compound & symmetry & system & functional & free-carrier plasma frequency ωp [eV] \\
\hline
hexagonal ScPt2Al & P63/mmc & - & r2SCAN, from the optical spectrum & 4.75 \\
monoclinic AgGaCl5 & C2 & - & r2SCAN+rVV10, from the optical spectrum & 2.11 \\
rhombohedral AgSb5Te4 & R-3m & - & r2SCAN+rVV10, from the optical spectrum & 4.41 \\
hexagonal LiI3 & P-62m & - & r2SCAN+D4, from the optical spectrum & 5.00 \\
NaCu3S8 & R-3 & - & r2SCAN, from the optical spectrum & 3.07 \\
orthorhombic MoNiSi & Pnma & - & r2SCAN, from the optical spectrum & 2.17 \\
cubic palladium monotelluride (PdTe) & Fm-3m & - & r2SCAN, from the optical spectrum & 8.59 \\
rhombohedral Cu3S8 & R-3 & wavelength: 633, thickness: 200 & PBEsol, from the optical spectrum & 4.21 \\
cubic Mg2PdGa & Fm-3m & wavelength: 633, thickness: 10 & PBEsol, from the optical spectrum & 7.56 \\
trigonal PbZn2S2 & P3m1 & wavelength: 555, thickness: 200 & PBEsol, from the optical spectrum & 2.50 \\
orthorhombic Sr3Pt & Cmcm & - & r2SCAN, from the optical spectrum & 2.14 \\
tetragonal AcBiSe & I4/mmm & - & r2SCAN, from the optical spectrum & 4.33 \\
tetragonal SrPt2Al2 & P4/nmm & - & r2SCAN, from the optical spectrum & 4.93 \\
trigonal AuSb7Te & P3m1 & - & r2SCAN, from the optical spectrum & 3.83 \\
cubic RhGaGe & F-43m & wavelength: 800, thickness: 10 & PBEsol, from the optical spectrum & 7.11 \\
tetragonal PtGaAl & P42/mmc & - & r2SCAN, from the optical spectrum & 8.12 \\
tetragonal CaCo2Si2 & I4/mmm & - & r2SCAN, from the optical spectrum & 4.13 \\
tetragonal barium diazenide (BaN2) & P42/mnm & - & r2SCAN+D3, from the optical spectrum & 4.15 \\
LiIrSn4 & I4/mcm & - & r2SCAN, from the optical spectrum & 2.86 \\
trigonal Y2Zr2Te5 & P-3m1 & wavelength: 800, thickness: 10 & PBE, from the optical spectrum & 2.81 \\
Li5Sr4Mg11P4 & P4/nmm & - & r2SCAN, from the optical spectrum & 4.04 \\
monoclinic Y3C3SCl & C2/m & wavelength: 633, thickness: 10 & r2SCAN+rVV10, from the optical spectrum & 4.01 \\
tetragonal Zr2Cu & I4/mmm & - & r2SCAN, from the optical spectrum & 3.89 \\
Li2HgZn & Fm-3m & - & r2SCAN+rVV10, from the optical spectrum & 8.54 \\
orthorhombic MgPtSi & Pnma & - & r2SCAN+rVV10, from the optical spectrum & 4.78 \\
tetragonal SrSnSb2 & P4/mmm & - & r2SCAN+rVV10, from the optical spectrum & 6.84 \\
rhombohedral Sr2Mg3Hg & R-3m & - & r2SCAN, from the optical spectrum & 4.65 \\
orthorhombic BaHg2 & Imma & - & r2SCAN+rVV10, from the optical spectrum & 3.24 \\
A15 Nb3Pt & Pm-3n & wavelength: 633, thickness: 10 & r2SCAN, from the optical spectrum & 2.81 \\
rhombohedral MgTi2B2O2 & R-3m & - & r2SCAN+rVV10, from the optical spectrum & 3.54 \\
orthorhombic Sc2Mo3Sn4 & Immm & wavelength: 250, thickness: 10 & r2SCAN, from the optical spectrum & 3.00 \\
orthorhombic MgAuAl2 & Cmcm & wavelength: 250, thickness: 10 & PBEsol, from the optical spectrum & 6.00 \\